Computed values

Compound  System  Theory  Remark  Static relative permittivity εr normal to c at constant strain  ε33^S (static)
wurtzite polymorph of Al₀.₇₅Sc₀.₂₅N with P substituting for 2.08 of every 100 anions  relaxed lattice parameters and positions (zero stress), one Al₃₆Sc₁₂PN₄₇ SQS, no configurational averaging  r2SCAN+rVV10  -  9.23  12.40
wurtzite Al₀.₇₅Sc₀.₂₅N co-doped with Ca (8.33% of cation sites) and Ti (8.33% of cation sites)  relaxed lattice parameters and positions (zero stress), one Al₂₈Sc₁₂Ti₄Ca₄N₄₈ SQS, no configurational averaging  DFT-LDA  -  10.63  15.14
wurtzite AlN co-doped with Mg (8.33% of cation sites) and Ti (8.33% of cation sites)  relaxed lattice parameters and positions (zero stress), one Al₄₀Mg₄Ti₄N₄₈ SQS, no configurational averaging  HSE  -  8.48  10.87
wurtzite AlN co-doped with Ga (16.7% of cation sites) and Lu (16.7% of cation sites)  relaxed lattice parameters and positions (zero stress), one Al₃₂Ga₈Lu₈N₄₈ SQS, no configurational averaging  HSE  -  8.81  10.74
wurtzite GaN co-doped with Zn (16.7% of cation sites) and Hf (16.7% of cation sites)  (0001) thin film under +2% biaxial strain, one quasirandom Ga₃₂Zn₈Hf₈N₄₈ supercell  DFT-LDA  not checked against measurements  11.57  15.96
wurtzite ZnO co-doped with Na (8.33% of cation sites) and Y (8.33% of cation sites)  relaxed lattice parameters and positions (zero stress), one Zn₄₀Na₄Y₄O₄₈ SQS, no configurational averaging  HSE  not checked against measurements  8.45  11.49
Mg-doped wurtzite ZnO with Mg on 33.3% of cation sites  (0001) thin film under +1% biaxial strain, one quasirandom Zn₃₂Mg₁₆O₄₈ supercell  r²SCAN  not checked against measurements  7.48  8.62
wurtzite AlN with Be on 8.33% of the cation sites and Zr on 8.33% of the cation sites  stress-free, one quasi-random Al40Be4Zr4N48 cell  r²SCAN  -  9.07  13.48
wurtzite ZnO with Li on 8.33% of the cation sites and compensating vacancies on 4.17% of the O sites  stress-free, one quasi-random Zn44Li4O46 cell  HSE  not checked against measurements  7.74  8.57
wurtzite GaN co-doped with Zn (8.33% of cation sites) and Ta (4.17% of cation sites)  relaxed lattice parameters and positions (zero stress), one Ga₄₂Zn₄Ta₂N₄₈ SQS, no configurational averaging  r²SCAN  not checked against measurements  10.14  11.27
wurtzite AlN co-doped with Mg (8.33% of cation sites) and Zr (8.33% of cation sites)  (0001) thin film under 0% biaxial strain, one quasirandom Al₄₀Mg₄Zr₄N₄₈ supercell  DFT-LDA  not checked against measurements  8.95  11.68
Er-doped wurtzite GaN with Er on 41.7% of cation sites  relaxed lattice parameters and positions (zero stress), one Ga₂₈Er₂₀N₄₈ SQS, no configurational averaging  r²SCAN  not checked against measurements  11.42  14.07
wurtzite ZnO doped with Al (12.5% of cation sites), charge-compensated by cation vacancies (6.25% of cation sites)  relaxed lattice parameters and positions (zero stress), one Zn₃₉Al₆O₄₈ SQS, no configurational averaging  r²SCAN  not checked against measurements  8.35  9.83
wurtzite AlN co-doped with Ca (16.7% of cation sites) and V (8.33% of cation sites)  relaxed lattice parameters and positions (zero stress), one Al₃₆Ca₈V₄N₄₈ SQS, no configurational averaging  r²SCAN  -  10.30  11.79
La-doped wurtzite Al₀.₇₅Sc₀.₂₅N with La on 16.7% of cation sites  (0001) thin film under -1% biaxial strain, one quasirandom Al₂₈Sc₁₂La₈N₄₈ supercell  r2SCAN+rVV10  not checked against measurements  12.75  15.67
B-doped wurtzite GaN with B on 16.7% of cation sites  (0001) thin film under 0% biaxial strain, one quasirandom Ga₄₀B₈N₄₈ supercell  GGA-PBEsol  not checked against measurements  10.34  12.88